DFT results

monoclinic Y$_{4}$SnPTe$_{2}$ (space group P2/m, monoclinic) was studied in DFT-PBEsol, where its mean distance d$_{avg}$ of the 6 nearest atoms from the Y site equals 3.000 angstrom.
monoclinic YGaAl$_{2}$N$_{4}$ (space group C2/m, monoclinic) was studied in DFT-HSE06, where its mean distance d$_{avg}$ of the 6 nearest atoms from the Y site equals 2.298 angstrom.
Within DFT-PBEsol, Y2Ge2Te7 (space group C2/m) is found to have a mean distance d$_{avg}$ of the 6 nearest atoms from the Y site of 3.064 angstrom.
monoclinic YIn$_{2}$BiTe$_{4}$ (space group P2/m, monoclinic) was studied in DFT-r2SCAN, where its mean distance d$_{avg}$ of the 6 nearest atoms from the Y site equals 3.113 angstrom.
Within DFT-PBEsol, monoclinic yttrium sulfide (space group P2$_{1}$/m, monoclinic) is found to have a mean distance d$_{avg}$ of the 6 nearest atoms from the Y site of 2.741 angstrom.